First-principles data

1. As1 Cl6 Rb3 in #14: r2SCAN+rVV10 average Rb Bader charge 0.87 e, average As Bader charge 1.38 e, average Cl Bader charge -0.66 e
2. C6 Cs2 Ir1 Li1 N6 in #225: r2SCAN average Cs Bader charge 0.93 e, average Li Bader charge 0.92 e, average Ir Bader charge 1.09 e, average C Bader charge 0.81 e, average N Bader charge -1.45 e
3. As1 Cl6 Fr1 in #15: r2SCAN+rVV10 average Fr Bader charge 0.90 e, average As Bader charge 1.86 e, average Cl Bader charge -0.46 e
4. Cu1 Na4 O8 Pd3 in #12: r2SCAN+U average Na Bader charge 0.87 e, average Cu Bader charge 1.11 e, average Pd Bader charge 1.25 e, average O Bader charge -1.04 e
5. Ni1 Pt2 in #71: r2SCAN average Ni Bader charge 0.47 e, average Pt Bader charge -0.24 e
6. V13Mo3 in Amm2: r2SCAN average V Bader charge 0.24 e, average Mo Bader charge -1.04 e
7. O7 Se3 Tl2 in #2: r2SCAN average Tl Bader charge 0.81 e, average Se Bader charge 2.03 e, average O Bader charge -1.10 e
8. Ir1 Mo4 Nb5 in #123: r2SCAN average Nb Bader charge 0.75 e, average Mo Bader charge -0.57 e, average Ir Bader charge -1.50 e
9. Ir2PtB2 in I4/mmm: r2SCAN average Ir Bader charge -0.31 e, average Pt Bader charge -0.32 e, average B Bader charge 0.47 e
10. Tl2AgPSe4 in I-4: r2SCAN+rVV10 average Tl Bader charge 0.58 e, average Ag Bader charge 0.32 e, average P Bader charge 0.51 e, average Se Bader charge -0.49 e
11. C2H4CuN8O2 in P-1: r2SCAN+rVV10 average Cu Bader charge 1.25 e, average C Bader charge 1.08 e, average O Bader charge -1.24 e, average N Bader charge -0.44 e, average H Bader charge 0.64 e
12. Ba4 Co3 O12 Y1 in #8: r2SCAN+U average Ba Bader charge 1.61 e, average Y Bader charge 2.17 e, average Co Bader charge 1.69 e, average O Bader charge -1.14 e
13. rhombohedral KIO$_3$: r2SCAN average K Bader charge 0.89 e, average I Bader charge 2.68 e, average O Bader charge -1.19 e
14. O1 Se2 Sn1 Y1 in #129: r2SCAN+rVV10 average Y Bader charge 2.16 e, average Sn Bader charge 1.08 e, average O Bader charge -1.41 e, average Se Bader charge -0.91 e
15. C2H2BrN3Zn in P21/c: r2SCAN+rVV10 average Zn Bader charge 1.20 e, average C Bader charge 1.10 e, average N Bader charge -1.03 e, average H Bader charge 0.16 e, average Br Bader charge -0.64 e
16. Co1 Cu2 Ga1 in #216: r2SCAN average Cu Bader charge -0.10 e, average Co Bader charge -0.01 e, average Ga Bader charge 0.21 e
17. Dy1 Er1 Li2 S4 in #10: r2SCAN average Li Bader charge 0.91 e, average Dy Bader charge 1.95 e, average Er Bader charge 1.96 e, average S Bader charge -1.43 e
18. K2 Na1 P1 in #194: r2SCAN+rVV10 average K Bader charge 0.70 e, average Na Bader charge 0.75 e, average P Bader charge -2.15 e
19. Y2MgVO6 in C2/m: r2SCAN+U average Y Bader charge 2.23 e, average Mg Bader charge 1.75 e, average V Bader charge 2.21 e, average O Bader charge -1.40 e
20. La3Fe7Al2 in R-3m: r2SCAN average La Bader charge 1.10 e, average Fe Bader charge -0.63 e, average Al Bader charge 0.57 e
21. La3Sn in Pm-3m: r2SCAN average La Bader charge 0.62 e, average Sn Bader charge -1.86 e
22. Fe1 O3 Sr1 in #20: r2SCAN+U average Sr Bader charge 1.65 e, average Fe Bader charge 1.92 e, average O Bader charge -1.19 e
23. Li1 O6 Ta1 Te1 in #146: r2SCAN average Li Bader charge 0.91 e, average Ta Bader charge 3.09 e, average Te Bader charge 3.58 e, average O Bader charge -1.26 e
24. La6Pd5Ag in Immm: r2SCAN average La Bader charge 1.37 e, average Pd Bader charge -1.43 e, average Ag Bader charge -1.04 e